Computed values

LAK with a full core hole on r2SCAN geometries run on amorphous In-Zn mixed oxide with a molar In-to-Zn ratio of 2:1, O atom (of a hydroxyl; neighbours In at 2.17 Å (which has 5 O), In at 2.19 Å (6 O); H at 0.991 Å; 0.99 Å from the defect) at interstitial H (charge +1; as a hydroxyl; nearest metals In at 2.4 Å, In at 2.7 Å, In at 2.8 Å, In at 2.9 Å and In at 3.3 Å), 1 eV broadening, energies calibrated against the measured ZnO peak (remark: not checked against measurements; a learned potential made the glass) finished: σ_peak (O K-edge absorption, 1st of 2 peaks) = 1.03 Mb, σ_peak (O K-edge, 2nd of 2 peaks) = 1.05 Mb
r2SCAN with half a core hole run on Ga2O3 in the amorphous state, O atom (neighbours Ga at 1.85 Å (which has 4 O), Ga at 1.87 Å (4 O), Ga at 1.95 Å (5 O); 3.12 Å from the defect) at an O vacancy (charge 0; the missing O was bonded to 3 Ga; nearest metals Ga at 1.6 Å, Ga at 1.7 Å, Ga at 1.8 Å, Ga at 3.2 Å and Ga at 3.4 Å), 1 eV broadening, energies calibrated against the measured ZnO peak (remark: not checked against measurements; a learned potential made the glass) finished: σ_peak (O K-edge absorption, 1st of 3 peaks) = 1.01 Mb, σ_peak (O K-edge, 2nd of 3 peaks) = 1.15 Mb, absolute height of the 3rd of 3 oxygen K-edge absorption peaks = 0.51 Mb
r2SCAN with half a core hole run on amorphous In-Ga-Zn oxide (In:Ga:Zn = 1:2:1), O atom (of a hydroxyl; neighbours In at 2.17 Å (which has 5 O), In at 2.26 Å (6 O), Zn at 2.26 Å (5 O); H at 0.971 Å; 0.97 Å from the defect) at interstitial H (charge +1; as a hydroxyl; nearest metals In at 2.6 Å, Zn at 2.7 Å, In at 2.8 Å, Zn at 2.9 Å and In at 3.0 Å), 1 eV broadening, energy scale calibrated to ZnO's measured peak (remark: not checked against measurements; a learned potential made the glass) finished: maximum cross section σ_max of the sole O K-edge absorption peak = 1.23 Mb
r2SCAN with a full core hole run on amorphous In-Ga mixed oxide with a molar In-to-Ga ratio of 1:5, O atom (neighbours Ga at 1.83 Å (which has 4 O), Ga at 1.88 Å (4 O), Ga at 2.14 Å (5 O)), no defects, quench #2, broadening = 1 eV, energy calibrated to expt. ZnO peak (remark: not checked against measurements; a learned potential made the glass) finished: σ_peak (O K-edge absorption, 1st of 2 peaks) = 1.06 Mb, σ_peak (O K-edge, 2nd of 2 peaks) = 0.83 Mb
LAK with a full core hole on r2SCAN geometries run on amorphous Ga-Zn mixed oxide with a molar Ga-to-Zn ratio of 1:1, O atom (neighbours Ga at 1.88 Å (which has 5 O), Zn at 1.96 Å (5 O), Zn at 2.00 Å (4 O), Zn at 2.13 Å (5 O)), no defects, quench #3, broadening = 1 eV, energy calibrated to expt. ZnO peak (remark: not checked against measurements; a learned potential made the glass) finished: σ_peak (O K-edge absorption, 1st of 2 peaks) = 1.13 Mb, σ_peak (O K-edge, 2nd of 2 peaks) = 0.81 Mb
r2SCAN with half a core hole run on amorphous In-Ga-Zn oxide (In:Ga:Zn = 1:1:4), O atom (neighbours Zn at 1.92 Å (which has 4 O), Zn at 2.04 Å (4 O), Ga at 2.08 Å (4 O), In at 2.12 Å (5 O); 2.49 Å from the defect) at an O vacancy (charge 0; the missing O was bonded to 2 Ga and 2 Zn; nearest metals Ga at 1.5 Å, Ga at 1.6 Å, Zn at 2.5 Å, Zn at 2.8 Å and Zn at 3.3 Å), 1 eV broadening, energy scale calibrated to ZnO's measured peak (remark: not checked against measurements; a learned potential made the glass; includes a lasting rearrangement of the glass) finished: σ_peak (O K-edge absorption, 1st of 3 peaks) = 0.95 Mb, σ_peak (O K-edge, 2nd of 3 peaks) = 1.04 Mb, absolute height of the 3rd of 3 oxygen K-edge absorption peaks = 0.81 Mb
r2SCAN with half a core hole run on amorphous In-Ga-Zn oxide (In:Ga:Zn = 2:1:3), O atom (neighbours Zn at 1.94 Å (which has 3 O), Zn at 1.97 Å (3 O), Zn at 2.01 Å (4 O), Zn at 2.06 Å (4 O); 3.24 Å from the defect) at an O vacancy (charge 0; the missing O was bonded to 2 In and 2 Zn; nearest metals In at 1.3 Å, Zn at 2.1 Å, In at 2.4 Å, Zn at 3.1 Å and Zn at 3.1 Å), 1 eV broadening, energy scale calibrated to ZnO's measured peak (remark: not checked against measurements; a learned potential made the glass) finished: σ_peak (O K-edge absorption, 1st of 4 peaks) = 1.14 Mb, σ_peak (O K-edge, 2nd of 4 peaks) = 1.08 Mb, absolute height of the 3rd of 4 oxygen K-edge absorption peaks = 0.80 Mb, σ_peak (O K-edge, peak 4 of 4) = 0.66 Mb
r2SCAN with a full core hole run on amorphous In-Zn mixed oxide with a molar In-to-Zn ratio of 1:3, O atom (neighbours Zn at 1.90 Å (which has 4 O), Zn at 1.94 Å (4 O), In at 2.11 Å (5 O), Zn at 2.44 Å (5 O)), no defects, quench #7, broadening = 1 eV, energy calibrated to expt. ZnO peak (remark: not checked against measurements; a learned potential made the glass) finished: σ_peak (O K-edge absorption, 1st of 3 peaks) = 0.96 Mb, σ_peak (O K-edge, 2nd of 3 peaks) = 0.91 Mb, absolute height of the 3rd of 3 oxygen K-edge absorption peaks = 0.42 Mb
r2SCAN with a full core hole run on amorphous In-Ga mixed oxide with a molar In-to-Ga ratio of 2:1, O atom (neighbours Ga at 1.89 Å (which has 4 O), Ga at 1.94 Å (4 O), In at 2.39 Å (6 O); 3.24 Å from the defect) at an O vacancy (charge 0; the missing O was bonded to 1 In and 2 Ga; nearest metals In at 1.7 Å, Ga at 1.8 Å, Ga at 2.5 Å, Ga at 3.3 Å and In at 3.4 Å), 1 eV broadening, energies calibrated against the measured ZnO peak (remark: not checked against measurements; a learned potential made the glass; includes a lasting rearrangement of the glass) finished: σ_peak (O K-edge absorption, 1st of 3 peaks) = 1.29 Mb, σ_peak (O K-edge, 2nd of 3 peaks) = 0.67 Mb, absolute height of the 3rd of 3 oxygen K-edge absorption peaks = 0.45 Mb
LAK with a full core hole on r2SCAN geometries run on amorphous In-Zn oxide (In:Zn = 5:1), O atom (neighbours Zn at 1.89 Å (which has 4 O), In at 2.13 Å (6 O), In at 2.19 Å (6 O), In at 2.23 Å (5 O)), defect-free, quenched sample 5, 1 eV broadening, energy scale calibrated to ZnO's measured peak (remark: not checked against measurements; a learned potential made the glass) finished: σ_peak (O K-edge absorption, 1st of 2 peaks) = 1.14 Mb, σ_peak (O K-edge, 2nd of 2 peaks) = 0.82 Mb
r2SCAN with half a core hole run on amorphous Ga-Zn mixed oxide with a molar Ga-to-Zn ratio of 5:1, O atom (neighbours Ga at 1.83 Å (which has 4 O), Ga at 1.84 Å (4 O), Zn at 2.00 Å (4 O)), no defects, quench #5, broadening = 1 eV, energy calibrated to expt. ZnO peak (remark: not checked against measurements; a learned potential made the glass) finished: σ_peak (O K-edge absorption, 1st of 3 peaks) = 1.12 Mb, σ_peak (O K-edge, 2nd of 3 peaks) = 1.12 Mb, absolute height of the 3rd of 3 oxygen K-edge absorption peaks = 1.28 Mb
LAK with a full core hole on r2SCAN geometries run on amorphous Ga-Zn mixed oxide with a molar Ga-to-Zn ratio of 2:1, O atom (neighbours Ga at 1.84 Å (which has 4 O), Ga at 1.87 Å (4 O), Zn at 1.93 Å (4 O)), no defects, quench #5, broadening = 1 eV, energy calibrated to expt. ZnO peak (remark: not checked against measurements; a learned potential made the glass) finished: σ_peak (O K-edge absorption, 1st of 2 peaks) = 1.05 Mb, σ_peak (O K-edge, 2nd of 2 peaks) = 0.87 Mb
LAK with a full core hole on r2SCAN geometries run on In2O3 in the amorphous state, O atom (of a hydroxyl; neighbours In at 2.22 Å (which has 5 O), In at 2.30 Å (6 O), In at 2.38 Å (6 O); H at 0.980 Å; 0.98 Å from the defect) at interstitial H (charge +1; as a hydroxyl; nearest metals In at 2.4 Å, In at 2.6 Å, In at 2.7 Å, In at 2.9 Å and In at 3.0 Å), 1 eV broadening, energies calibrated against the measured ZnO peak (remark: not checked against measurements; a learned potential made the glass) finished: σ_peak (O K-edge absorption, 1st of 2 peaks) = 1.07 Mb, σ_peak (O K-edge, 2nd of 2 peaks) = 0.37 Mb
r2SCAN with a full core hole run on amorphous Ga-Zn mixed oxide with a molar Ga-to-Zn ratio of 1:5, O atom (neighbours Ga at 2.03 Å (which has 5 O), Zn at 2.03 Å (4 O), Zn at 2.07 Å (4 O), Zn at 2.12 Å (4 O)), no defects, quench #6, broadening = 1 eV, energy calibrated to expt. ZnO peak (remark: not checked against measurements; a learned potential made the glass) finished: maximum cross section σ_max of the sole O K-edge absorption peak = 1.28 Mb
r2SCAN with half a core hole run on non-crystalline InGaZnO4 formed by cooling at 3 kelvin per picosecond, O atom (neighbours Ga at 1.83 Å (which has 4 O), Zn at 2.01 Å (4 O), Zn at 2.05 Å (5 O), Zn at 2.30 Å (5 O)), no defects, quench #8, broadening = 1 eV, energy calibrated to expt. ZnO peak (remark: not checked against measurements; a learned potential made the glass) finished: σ_peak (O K-edge absorption, 1st of 4 peaks) = 1.09 Mb, σ_peak (O K-edge, 2nd of 4 peaks) = 1.10 Mb, absolute height of the 3rd of 4 oxygen K-edge absorption peaks = 0.86 Mb, σ_peak (O K-edge, peak 4 of 4) = 0.80 Mb
LAK with a full core hole on r2SCAN geometries run on amorphous In-Zn mixed oxide with a molar In-to-Zn ratio of 1:2, O atom (neighbours Zn at 1.91 Å (which has 4 O), In at 2.09 Å (6 O), In at 2.10 Å (6 O)), no defects, quench #5, broadening = 1 eV, energy calibrated to expt. ZnO peak (remark: not checked against measurements; a learned potential made the glass) finished: σ_peak (O K-edge absorption, 1st of 2 peaks) = 0.88 Mb, σ_peak (O K-edge, 2nd of 2 peaks) = 0.84 Mb
r2SCAN with half a core hole run on amorphous In-Ga oxide (In:Ga = 1:2), O atom (neighbours Ga at 1.85 Å (which has 4 O), Ga at 1.98 Å (5 O), In at 2.13 Å (5 O); 3.13 Å from the defect) at an O vacancy (charge 0; the missing O was bonded to 4 In; nearest metals In at 1.9 Å, In at 2.1 Å, In at 2.2 Å, Ga at 3.3 Å and In at 3.6 Å), 1 eV broadening, energy scale calibrated to ZnO's measured peak (remark: not checked against measurements; a learned potential made the glass) finished: σ_peak (O K-edge absorption, 1st of 3 peaks) = 0.91 Mb, σ_peak (O K-edge, 2nd of 3 peaks) = 1.16 Mb, absolute height of the 3rd of 3 oxygen K-edge absorption peaks = 0.61 Mb
r2SCAN with half a core hole run on amorphous In-Ga mixed oxide with a molar In-to-Ga ratio of 1:1, O atom (neighbours Ga at 1.92 Å (which has 5 O), In at 2.11 Å (5 O), In at 2.23 Å (6 O), In at 2.40 Å (4 O); 2.73 Å from the defect) at an O vacancy (charge 0; the missing O was bonded to 2 In and 1 Ga; nearest metals Ga at 1.6 Å, In at 2.0 Å, In at 2.3 Å, In at 3.6 Å and In at 3.7 Å), 1 eV broadening, energies calibrated against the measured ZnO peak (remark: not checked against measurements; a learned potential made the glass) finished: σ_peak (O K-edge absorption, 1st of 3 peaks) = 0.91 Mb, σ_peak (O K-edge, 2nd of 3 peaks) = 1.21 Mb, absolute height of the 3rd of 3 oxygen K-edge absorption peaks = 0.85 Mb
r2SCAN with half a core hole run on amorphous In-Zn mixed oxide with a molar In-to-Zn ratio of 1:5, O atom (neighbours Zn at 1.98 Å (which has 4 O), In at 2.05 Å (4 O), In at 2.07 Å (5 O); 2.35 Å from the defect) at an O vacancy (charge +2; the missing O was bonded to 2 In and 2 Zn; nearest metals In at 2.4 Å, In at 2.5 Å, Zn at 2.6 Å, Zn at 2.6 Å and Zn at 3.4 Å), 1 eV broadening, energies calibrated against the measured ZnO peak (remark: not checked against measurements; a learned potential made the glass) finished: σ_peak (O K-edge absorption, 1st of 3 peaks) = 1.09 Mb, σ_peak (O K-edge, 2nd of 3 peaks) = 0.80 Mb, absolute height of the 3rd of 3 oxygen K-edge absorption peaks = 0.69 Mb
LAK with a full core hole on r2SCAN geometries run on amorphous oxide with a metal composition of In:Ga:Zn = 1:4:1, O atom (neighbours Ga at 1.86 Å (which has 5 O), Ga at 2.05 Å (5 O), In at 2.13 Å (5 O); 1.92 Å from the defect) at an O vacancy (charge +2; the missing O was bonded to 3 Ga; nearest metals Ga at 1.8 Å, Ga at 2.1 Å, Ga at 2.3 Å, In at 2.8 Å and Ga at 3.3 Å), 1 eV broadening, energies calibrated against the measured ZnO peak (remark: not checked against measurements; a learned potential made the glass; includes a lasting rearrangement of the glass) finished: σ_peak (O K-edge absorption, 1st of 3 peaks) = 1.04 Mb, σ_peak (O K-edge, 2nd of 3 peaks) = 0.62 Mb, absolute height of the 3rd of 3 oxygen K-edge absorption peaks = 0.42 Mb
r2SCAN with half a core hole run on amorphous oxide with a metal composition of In:Ga:Zn = 2:1:2, O atom (of a hydroxyl; neighbours In at 2.10 Å (which has 5 O), In at 2.20 Å (6 O); H at 1.008 Å; 1.01 Å from the defect) at interstitial H (charge +1; as a hydroxyl; nearest metals Zn at 2.5 Å, In at 2.6 Å, In at 2.7 Å, Zn at 2.9 Å and In at 3.1 Å), 1 eV broadening, energies calibrated against the measured ZnO peak (remark: not checked against measurements; a learned potential made the glass) finished: σ_peak (O K-edge absorption, 1st of 4 peaks) = 0.81 Mb, σ_peak (O K-edge, 2nd of 4 peaks) = 0.74 Mb, absolute height of the 3rd of 4 oxygen K-edge absorption peaks = 1.39 Mb, σ_peak (O K-edge, peak 4 of 4) = 0.70 Mb
r2SCAN with half a core hole run on amorphous oxide with a metal composition of In:Ga:Zn = 1:1:2, O atom (neighbours Ga at 1.85 Å (which has 4 O), Ga at 1.87 Å (4 O), Zn at 1.90 Å (4 O)), no defects, quench #7, broadening = 1 eV, energy calibrated to expt. ZnO peak (remark: not checked against measurements; a learned potential made the glass) finished: σ_peak (O K-edge absorption, 1st of 3 peaks) = 1.30 Mb, σ_peak (O K-edge, 2nd of 3 peaks) = 0.71 Mb, absolute height of the 3rd of 3 oxygen K-edge absorption peaks = 0.39 Mb
LAK with a full core hole on r2SCAN geometries run on amorphous oxide with a metal composition of In:Ga:Zn = 2:2:1, O atom (neighbours Zn at 1.96 Å (which has 4 O), Zn at 1.97 Å (4 O), In at 2.18 Å (6 O), In at 2.23 Å (5 O)), no defects, quench #5, broadening = 1 eV, energy calibrated to expt. ZnO peak (remark: not checked against measurements; a learned potential made the glass) finished: σ_peak (O K-edge absorption, 1st of 2 peaks) = 0.95 Mb, σ_peak (O K-edge, 2nd of 2 peaks) = 0.89 Mb
LAK with a full core hole on r2SCAN geometries run on amorphous In-Zn mixed oxide with a molar In-to-Zn ratio of 1:1, O atom (neighbours Zn at 1.96 Å (which has 4 O), Zn at 1.98 Å (4 O), In at 2.09 Å (5 O), In at 2.28 Å (6 O)), no defects, quench #7, broadening = 1 eV, energy calibrated to expt. ZnO peak (remark: not checked against measurements; a learned potential made the glass) finished: σ_peak (O K-edge absorption, 1st of 3 peaks) = 0.85 Mb, σ_peak (O K-edge, 2nd of 3 peaks) = 0.94 Mb, absolute height of the 3rd of 3 oxygen K-edge absorption peaks = 0.43 Mb
r2SCAN with a full core hole run on amorphous In-Ga mixed oxide with a molar In-to-Ga ratio of 3:1, O atom (of a hydroxyl; neighbours In at 2.24 Å (which has 6 O), In at 2.40 Å (6 O), In at 2.47 Å (6 O); H at 0.977 Å; 0.98 Å from the defect) at interstitial H (charge +1; as a hydroxyl; nearest metals In at 2.4 Å, In at 2.6 Å, In at 2.6 Å, In at 2.8 Å and In at 2.9 Å), 1 eV broadening, energies calibrated against the measured ZnO peak (remark: not checked against measurements; a learned potential made the glass) finished: σ_peak (O K-edge absorption, 1st of 4 peaks) = 0.92 Mb, σ_peak (O K-edge, 2nd of 4 peaks) = 1.07 Mb, absolute height of the 3rd of 4 oxygen K-edge absorption peaks = 0.74 Mb, σ_peak (O K-edge, peak 4 of 4) = 0.36 Mb
r2SCAN with half a core hole run on amorphous oxide with a metal composition of In:Ga:Zn = 1:3:6, O atom (of a hydroxyl; neighbours Zn at 1.97 Å (which has 4 O), Zn at 2.07 Å (4 O), In at 2.34 Å (6 O); H at 0.993 Å; 0.99 Å from the defect) at interstitial H (charge +1; as a hydroxyl; nearest metals Zn at 2.3 Å, Zn at 2.4 Å, Zn at 2.5 Å, Zn at 2.6 Å and In at 2.8 Å), 1 eV broadening, energies calibrated against the measured ZnO peak (remark: not checked against measurements; a learned potential made the glass; includes a lasting rearrangement of the glass) finished: σ_peak (O K-edge absorption, 1st of 4 peaks) = 0.90 Mb, σ_peak (O K-edge, 2nd of 4 peaks) = 1.34 Mb, absolute height of the 3rd of 4 oxygen K-edge absorption peaks = 0.63 Mb, σ_peak (O K-edge, peak 4 of 4) = 0.51 Mb
LAK with a full core hole on r2SCAN geometries run on amorphous oxide with a metal composition of In:Ga:Zn = 3:1:2, O atom (neighbours In at 2.11 Å (which has 6 O), In at 2.14 Å (6 O), In at 2.18 Å (6 O), In at 2.43 Å (7 O), Zn at 2.49 Å (5 O)), no defects, quench #6, broadening = 1 eV, energy calibrated to expt. ZnO peak (remark: not checked against measurements; a learned potential made the glass) finished: σ_peak (O K-edge absorption, 1st of 3 peaks) = 1.02 Mb, σ_peak (O K-edge, 2nd of 3 peaks) = 0.87 Mb, absolute height of the 3rd of 3 oxygen K-edge absorption peaks = 0.42 Mb
r2SCAN with half a core hole run on amorphous In-Ga-Zn oxide (In:Ga:Zn = 3:1:1), O atom (neighbours In at 2.07 Å (which has 5 O), In at 2.10 Å (6 O), In at 2.10 Å (5 O)), defect-free, quenched sample 5, 1 eV broadening, energy scale calibrated to ZnO's measured peak (remark: not checked against measurements; a learned potential made the glass) finished: σ_peak (O K-edge absorption, 1st of 6 peaks) = 0.70 Mb, σ_peak (O K-edge, 2nd of 6 peaks) = 0.85 Mb, absolute height of the 3rd of 6 oxygen K-edge absorption peaks = 0.85 Mb, σ_peak (O K-edge, peak 4 of 6) = 0.85 Mb, σ_peak (O K-edge, peak 5 of 6) = 0.51 Mb, σ_peak (O K-edge, peak 6 of 6) = 0.43 Mb
r2SCAN with half a core hole run on amorphous In-Ga-Zn oxide (In:Ga:Zn = 2:3:1), O atom (neighbours Zn at 1.89 Å (which has 4 O), In at 2.04 Å (4 O), In at 2.20 Å (6 O)), defect-free, quenched sample 3, 1 eV broadening, energy scale calibrated to ZnO's measured peak (remark: not checked against measurements; a learned potential made the glass) finished: σ_peak (O K-edge absorption, 1st of 3 peaks) = 0.91 Mb, σ_peak (O K-edge, 2nd of 3 peaks) = 0.69 Mb, absolute height of the 3rd of 3 oxygen K-edge absorption peaks = 0.76 Mb